Computed values

With PBE+D3(BJ), we obtain for PtSSe (space group P1) a mean density of states in a window of roughly ±0.4 eV centred on EF of 0.190 states/eV per atom and a ΔE relative to the C2/m configuration of -2.289 meV/atom.
With PET-OMat-S (machine-learned potential), we obtain for Mg6S3SeTe2 (space group P3m1) (remark: without LO-TO splitting) an ω_max(Γ) of 374 cm-1.
Calculations on Nb2MoRu9 (space group P4/mmm) ((110) in-plane biaxial strain of -4.5%, no out-of-plane cell relaxation) with r²SCAN yield a mean density of states in a window of roughly ±0.4 eV centred on EF of 0.879 states/eV per atom, an energy relative to the unstrained structure of 152.4 meV/atom and a mean biaxial stress (tension positive) of -41.43 GPa.
Calculations on half-Heusler TiFeSb with GGA-PBEsol yield a calculated energy band gap of 0.00 eV.
Calculations on HfTaZrN3 (space group P3m1) with r²SCAN yield a mean density of states in a window of roughly ±0.2 eV centred on EF of 0.344 states/eV per atom.
Calculations on ZnGa2Se4 (space group Ama2) with PBE+D3(BJ) yield a ΔE relative to the I-4 configuration of 18.43 meV/atom.
Calculations on Al2O3 (space group R3m) ((0001) in-plane biaxial strain of -1%) with rigid-ion Morse (force field) yield an energy relative to the unstrained structure of 3.092 meV/atom and a mean biaxial stress (tension positive) of -5.740 GPa.
Calculations on ordered Ti0.5Hf0.5C (space group R-3m) with rSCAN yield a cell volume per atom of 11.3 Å³/atom.
With mBJ, we obtain for PbCaTi2O6 (space group P4/mmm) a calculated Eg (direct) of 2.322 eV.
With MEAM (force field), we obtain for MnCoNi2 (space group Pmmm) ((001) in-plane biaxial strain of -1.6%) (remark: not the ground state) an energy relative to the unstrained structure of 5.929 meV/atom and a mean biaxial stress (tension positive) of -5.276 GPa.
Calculations on ordered Hf0.5Ti0.5N (space group P4/mmm) with GGA-PBE (remark: without LO-TO splitting) yield an ω_max(Γ) of 540 cm-1.
With RPBE, we obtain for Pd3Ni3GeSi2 (space group P-6) a mean density of states in a window of roughly ±0.2 eV centred on EF of 0.245 states/eV per atom.
Calculations on MgB2H8 (space group P42nm) ((100) in-plane biaxial strain of -0.5%) with GGA-PBEsol yield an energy relative to the unstrained structure of 0.051 meV/atom and a mean biaxial stress (tension positive) of -0.191 GPa.
Calculations on K2CoF4 (space group Fmmm) with PBEsol+U yield a max. atomic spin moment ms of 2.734 μ_B.
Calculations on Pb6SSe4Te (space group P-6m2) with HSE03 yield a calculated energy band gap of 1.20 eV.
Calculations on Si2GeSn (space group P3m1) (-1.5% uniaxial strain along [1-100]) with PET-OMAD-S (machine-learned potential) (remark: without LO-TO splitting) yield an ω_max(Γ) of 443 cm-1.